DFT results

Formula, Space group, Case, Functional, Remark, Theoretical VBM–CBM gap [eV], observed
In4AlN5, Imm2, -, B1WC, -, 0.99, -
tetragonal HfO2, -, (110)-plane biaxial strain: +1.5%, GGA-PBEsol, -, 4.60, HfO2 (phase not stated): band gap = 6.0 eV (gate dielectric)
3R-WS2, R3m, "(0001) in-plane biaxial strain of +4.5%, no out-of-plane cell relaxation", HSE12s, -, 0.64, "unstrained WS2 (3R, R3m): optical gap = 2.07 eV"
MgHg2O3, Immm, -, WC, doubtful: it relaxed to a cell whose proportions differ from the given one's by over 8%, 0.00, -
ScMoN3, Ama2, -, optB88-vdW, -, 0.67, -
Ga6P2As3Sb, P-4m2, (001)-plane biaxial strain: +1%, B3PW91, -, 1.50, -
Ag8CuNi, Cmmm, (001)-plane biaxial strain: +3%, HSE, -, 0.00, -
NaGaS2, P-3m1, -, HSE, -, 2.57, -
Cd3InGa2Sb3S3, Cm, -, HSE, -, 0.68, -
Ba2AlSi3, Imm2, in the unit cell of Ca2AlSi3, optB88-vdW, -, 0.00, -
CdZn6Se7, R3m, -, HSE, -, 1.95, -
Al4N3P, P3m1, on the lattice of Ga4N3P, HSE, -, 0.00, -
ZnMoO4, P2/c, "-4.5% biaxial strain in the (100) plane, other dimensions held", HSE, -, 3.67, "unstrained ZnMoO4 (wolframite, P2/c): band gap = 3.22 eV"
Cs6OS2, P-3m1, -, PBEsol+D3(BJ), -, 2.33, -
Ba3PtN, Pm-3m, -, HISS, -, 0.00, -
GaAl4P5, I-4, (001)-plane biaxial strain: -1.6%, GGA-PBEsol, -, 1.32, -